Crystal, Space group, System, Theory, Remark, Result
tin dioxide, Pmn2_1, -, DFT (PBEsol), -, lowest zone-center optical phonon frequency (negative if imaginary) -25.69 cm-1
Mo3S2Se3Te, Cm, -, rVV10, -, mean atomic volume 21 A^3/atom
LiBeAs, P4/nmm, -3% biaxial strain in the (100) plane, DFT (PBEsol), -, lowest zone-center optical phonon frequency (negative if imaginary) 114.0 cm-1; directionally averaged lattice thermal conductivity κL at 300 K 15.40 W m⁻¹ K⁻¹; κ_lat ⊥ c at 300 K 18.45 W m⁻¹ K⁻¹; c-axis lattice thermal conductivity at 300 K 9.289 W m⁻¹ K⁻¹; Tr(κL)/3 at 300 K with zero isotopic mass variance 15.44 W m⁻¹ K⁻¹
GeSbSe3, R-3, uniaxial strain ε = +1% along [1-100], rVV10, -, lowest zone-center optical phonon frequency (negative if imaginary) 35.11 cm-1
SnGe4Si, P3m1, -, PET-OMAD-S (machine-learned potential), -, lowest zone-center optical phonon frequency (negative if imaginary) 40.40 cm-1; directionally averaged lattice thermal conductivity κL at 300 K 15.19 W m⁻¹ K⁻¹; κ_lat ⊥ c at 300 K 17.41 W m⁻¹ K⁻¹; c-axis lattice thermal conductivity at 300 K 10.77 W m⁻¹ K⁻¹; Tr(κL)/3 at 300 K with zero isotopic mass variance 16.30 W m⁻¹ K⁻¹
MgMoS4, P2/c, -, r2SCAN meta-GGA, -, avg. 1NN shell distance (S site) 2.425 Å
hcp aluminum, -, "uniaxial ε_[0001] = +1.6%, ε⊥ = 0", r2SCAN meta-GGA, doubtful, energy relative to the unstrained structure 3.084 meV per atom
ZrPt3S8, P-3m1, -, DFT-LDA, -, mean atomic volume 18 A^3/atom
aluminum antimonide, P6_3/mmc, -2% isotropic strain within the (0001) plane, DFT-LDA, -, "N(E) within ~0.2 eV of EF 0.406 states/eV per atom; average Fermi velocity 7.707 10⁵ m/s; average in-plane normal stress (+ tensile, − compressive) -1.729 GPa"
Ga2AlNAs2, P3m1, -, DFT (PBEsol), -, calculated band-gap energy 0.0 eV
MnFe2Hf3Sb6, P-31m, -, PBEsol+SOC, doubtful: it includes the strain energy of another functional's geometry, MnHfSb2–FeHfSb2 mixing energy (P-3m1 endmembers as reference) 1.313 meV per atom
Ca2HgF6, Immm, -1.2% biaxial strain in the (001) plane, r2SCAN meta-GGA, -, "energy relative to the unstrained structure 1.747 meV per atom; average in-plane normal stress (+ tensile, − compressive) -1.728 GPa"
Sc2SeO, R-3m, -, SevenNet-l3i5 (machine-learned potential), -, largest normal-mode wavenumber at the simulation cell's Brillouin-zone center 492.1 cm-1
TaAsO5, P4/nmm, uniaxial strain ε = -3.6% along [110], optPBE-vdW, -, mean atomic volume 13 A^3/atom
ordered Si0.25Ge0.75, Imm2, -, r2SCAN meta-GGA, -, average distance from Ge to its 4 nearest neighbors 2.436 Å
AuInAg, R-3m, -, v2-sregTM, -, N(E) within ~0.2 eV of EF 0.349 states/eV per atom
HfZr2Pt3In3, Amm2, -, DFT (PBEsol), -, N(E) within ~0.2 eV of EF 0.333 states/eV per atom; shear modulus (VRH average) 59.94 GPa; isotropic Young's modulus in the Voigt–Reuss–Hill (VRH) scheme 159.4 GPa; Voigt-Reuss-Hill Poisson ratio ν_VRH 0.330; aggregate compressional wave velocity VP 4.344 km/s; transverse elastic wave velocity in the polycrystal 2.188 km/s
PdNiCuSi, I-4m2, on the lattice of PdNiCuGa, HSE06 hybrid DFT, -, magnetization M 0.1 μB per atom
ScZrAg4Ga2, P-6m2, -, r2SCAN meta-GGA, -, ΔEf -0.2 eV atom⁻¹
Zn2SnGe2O8, C2/m, -, rigid-ion Morse (force field), -, mean atomic volume 11 A^3/atom
Zr2Ag3, P4/nmm, "+2% biaxial strain in the (100) plane, other dimensions held", r²SCAN+SOC, -, N(E) within ~0.2 eV of EF 0.604 states/eV per atom
LaPdGaAl2, Imm2, -, DFT (PBEsol), -, electrical resistivity at 300 K 27 micro-ohm cm
LiTaN2, I-42d, -, DFT-LDA, doubtful: it includes the strain energy of another functional's geometry, ΔEf -1.2 eV atom⁻¹
Rb2BaThS4, P2/m, -, PET-OMat-S+D3(BJ) (machine-learned potential), without LO-TO splitting, top zone-centre optical mode 276 cm-1
GaSi3C3N, Pm, -, DFT (PBEsol), -, calculated smallest direct gap 3.061 eV
HfVCN, P-6m2, -, PET-MAD-S 1.6 (machine-learned potential), -, mean atomic volume 10 A^3/atom
Ni5Sb, Cmmm, -, r2SCAN meta-GGA, -, lowest zone-center optical phonon frequency (negative if imaginary) 139.8 cm-1
CsYHgBr6, P312, at 3 GPa, DFT (PBEsol), -, mean atomic volume 33 A^3/atom
ordered Ba0.5Sr0.5O2, Cmmm, +0.5% isotropic strain within the (100) plane, r2SCAN meta-GGA, -, lowest zone-center optical phonon frequency (negative if imaginary) -78.74 cm-1; direction-averaged optical dielectric constant 3.225; orientationally averaged refractive index in the long-wavelength limit 1.796
Co2Ga2Ge, P-3m1, -, DFT (PBEsol), -, lowest zone-center optical phonon frequency (negative if imaginary) 143.4 cm-1
Ag2Ga2SSe3, C2, -, HSE06 hybrid DFT, -, "lattice parameter along the a axis 12.35 Å; b-axis length 6.003 Å; cell length c 5.923 Å; density ρ 5.346 g/cc; mean nearest-neighbour (NN) spacing 2.412 Å; ∠(a, c) of the conventional cell 118.0 degrees"
MgSn2As2, C2/m, -, r2SCAN meta-GGA, -, mean atomic volume 24 A^3/atom